Q: What does Boltzmann equation in r2SCAN+rVV10, with P's mass set to 75 give for trigonal Mg<sub>6</sub>As<sub>3</sub>P [P-3m1] (temperature: 300, mass of: P, mass: 75.0)?
A: The wave-like tunneling fraction of the lattice thermal conductivity at 300 K from the Boltzmann transport equation in r2SCAN with the mass of one element altered is 29.09 %, the r2SCAN BTE 4ph share of heat-carrying phonon scattering at T = 300 K with mass substitution on one element is 16.7 %, the Λ<sub>50</sub> at 300 K (phonon BTE, r2SCAN, mass of one element changed) is 10.0 nm, the a-axis lattice thermal conductivity κ<sub>lat</sub> at 300 K with mass substitution on one element (r2SCAN, phonon BTE) is 1.19 W/(m K), the r2SCAN lattice thermal conductivity κ<sub>lat</sub> in the b direction at 300 K from the Boltzmann transport equation with one element's mass altered is 1.19 W/(m K) and the r²SCAN Boltzmann transport lattice thermal conductivity κ<sub>lat</sub> along c at 300 K with an artificial mass for one element is 1.39 W/(m K).